{"formula": "Ga3In3S2Te4", "sg": "Cm", "case": "nanosheet, 3 ML", "xc": "r2SCAN+D3(BJ)", "cleavage energy [J/m2]": 0.3}
{"formula": "In5Nb2", "sg": "P4/mbm", "case": "(100) slab, film 5.0 angstroms in thickness", "xc": "hybrid DFT (HSE06)", "calculated band gap [eV]": 0.0}
{"formula": "perovskite MnGdO3", "case": "(100) slab, film 11.1 angstroms in thickness", "xc": "DFT-PBEsol", "remark": "not the ground state", "net moment [μB/atom]": 2.2}
{"formula": "BaSi2", "sg": "R-3m", "case": "Ge dopant on a Si site (site 2 of 2), 1 out of 16", "xc": "DFT-PBEsol", "density of states within about 0.4 eV of the Fermi level [states/eV per atom]": 0.354}
{"formula": "Ge2SbTe4", "sg": "C2/m", "case": "(110) surface, 3.9 Å film", "xc": "DFT (r2SCAN)", "mean distance to the nearest neighbour [Å]": 2.778, "distance between the film's outermost nuclei [Å]": 2.591, "shortest distance between two atoms [Å]": 2.728}
{"formula": "GaP", "sg": "P4_2/mnm", "case": "(001) slab, film 5.8 angstroms in thickness", "xc": "hybrid DFT (HSE06)", "calculated band gap [eV]": 1.2, "experiment": "bulk GaP (F-43m): band gap = 2.35 eV"}
{"formula": "HfZrVS6", "sg": "Cm", "case": "sheet, 1 layer", "xc": "HSEsol", "electron affinity [eV]": 5.8}
{"formula": "K2HfPoO6", "sg": "Fm-3m", "case": "Ta substituting for Hf, 1 in 4", "xc": "DFT-PBEsol", "substitution energy [eV]": 0.3}
{"formula": "NbBiMnO5", "sg": "P1", "case": "Pb dopant on a Bi site, 1 out of 4", "xc": "DFT (r2SCAN)", "remark": "doubtful", "calculated widest gap near the Fermi level [eV]": 1.067}
{"formula": "ordered Zr0.4Ti0.6C", "sg": "R-3m", "case": "neutral C vacancy defect (site 3 of 3), 40-atom host supercell", "xc": "DFT (r2SCAN)", "mean outward shift of the defect site's first shell of neighbours [Å]": 0.099, "largest shift of a host atom [Å]": 0.099}
{"formula": "TlAg2NaSe2", "sg": "P-3m1", "case": "(11-20) slab, film 6.7 angstroms in thickness", "xc": "hybrid DFT (HSE06)", "electron affinity [eV]": 3.7}
{"formula": "Ga6V10C", "sg": "P-31m", "xc": "hybrid DFT (HSE06)", "density of states within about 0.4 eV of the Fermi level [states/eV per atom]": 0.490}
{"formula": "SrZrAs2O8", "sg": "C2/m", "xc": "DFT-PBEsol", "volume [Å³/atom]": 15}
{"formula": "MoNbSi", "sg": "Pnma", "case": "(001) slab, film 16.1 angstroms in thickness", "xc": "WC", "work function [eV]": 4.5}
{"formula": "CuO", "sg": "P42/mmc", "case": "Ti substituting for Cu, 1 in 16", "xc": "DFT (r2SCAN)", "remark": "doubtful: the cells may be in different spin or electronic states, so their differences needn't come from the stated change", "net spin moment of the cell [μB]": 1.625}
{"formula": "LaYPd6", "sg": "P4/mmm", "case": "Ta substituting for Y, 1 in 4", "xc": "SOGGA", "remark": "doubtful", "substitution energy [eV]": 1.0}
{"formula": "AuWTa", "sg": "P4/nmm", "case": "(100) slab, film 6.6 angstroms in thickness", "xc": "r2SCAN+SOC", "work function [eV]": 4.2}
{"formula": "InVO4", "sg": "Cmcm", "xc": "MACE-MPA-0 (machine-learned potential)", "shear modulus (Hill average) [GPa]": 37.91, "Young's modulus (Hill average) [GPa]": 97.00, "Poisson's ratio (Hill average)": 0.279, "longitudinal speed of sound in a polycrystal [km/s]": 5.304, "transverse speed of sound in a polycrystal [km/s]": 2.935, "elastic Debye temperature [K]": 399.7}
{"formula": "RuLaK2O6", "sg": "Fm-3m", "case": "neutral O vacancy defect, 30-atom host supercell, chemical potentials taken from the elemental phases", "xc": "optB86b-vdW", "remark": "doubtful: it includes the strain energy of another functional's geometry", "defect formation energy [eV]": 1.3}
{"formula": "AgMgBa", "sg": "I4/mmm", "case": "(100) slab, film 11.8 angstroms in thickness", "xc": "DFT-PBEsol", "surface energy [J/m2]": 0.6}
{"formula": "Cu2HgSnTe4", "sg": "I-42m", "case": "Mn substituting for Cu, 1 in 8", "xc": "PBEsol+SOC", "remark": "doubtful: the moment doesn't fit the electron count, so bands are partly filled on this k-mesh", "net spin moment of the cell [μB]": 4.741, "largest spin moment on one atom [μB]": 4.078, "largest orbital moment on one atom, in size [μB]": 0.049}
{"formula": "BiSnAg2Te4", "sg": "P2/m", "case": "neutral Sn vacancy defect, 32-atom host supercell, chemical potentials taken from the elemental phases", "xc": "hybrid DFT (HSE06)", "remark": "doubtful: it includes the strain energy of another functional's geometry", "defect formation energy [eV]": 1.5}
{"formula": "BaSr2Pd", "sg": "Cmcm", "case": "(001) surface, 5.2 Å film", "xc": "hybrid DFT (HSE06)", "remark": "doubtful: it includes the strain energy of another functional's geometry", "surface energy [J/m2]": 0.4}
{"formula": "PdRaO2", "sg": "Cmcm", "xc": "hybrid DFT (HSE06)", "lattice constant a [Å]": 5.986, "lattice constant b [Å]": 9.340, "lattice constant c [Å]": 5.347}
{"formula": "CoMnGe", "sg": "P6_3/mmc", "case": "(11-20) slab, film 8.0 angstroms in thickness", "xc": "DFT-PBEsol", "net moment [μB/atom]": 1.1}
{"formula": "D019 Co3W", "case": "Mo dopant on a Co site, 1 out of 18", "xc": "DFT-PBEsol", "density of states within about 0.4 eV of the Fermi level [states/eV per atom]": 0.977, "net spin moment of the cell [μB]": 0.000, "largest spin moment on one atom [μB]": 0.000}
{"formula": "GaAg2Ca4", "sg": "R-3m", "case": "(0001) slab, film 8.3 angstroms in thickness", "xc": "DFT (r2SCAN)", "work function [eV]": 2.7}
{"formula": "Ga5NiSc", "sg": "P4/mmm", "xc": "EV93", "density of states within about 0.4 eV of the Fermi level [states/eV per atom]": 0.347}
{"formula": "Ni2Rh2AsP", "sg": "P4mm", "case": "Ir dopant on a Rh site (next to 1 P), 1 out of 8", "xc": "TM", "substitution energy [eV]": 0.8}
{"formula": "MgHgZn2Te2Se2", "sg": "C2", "xc": "hybrid DFT (HSE06)", "energy of mixing from MgHgZn2Se4 and MgHgZn2Te4 in the I-42m structure [meV/atom]": 9.682}
{"formula": "double perovskite MoYBa2O6", "case": "W dopant on a Mo site, 1 out of 4", "xc": "DFT (r2SCAN)", "remark": "doubtful", "substitution energy [eV]": -0.8}
{"formula": "Al2CuNi", "sg": "R3m", "xc": "DFT (LDA)", "density of states within about 0.2 eV of the Fermi level [states/eV per atom]": 0.455, "mean Fermi velocity [10⁵ m/s]": 5.238}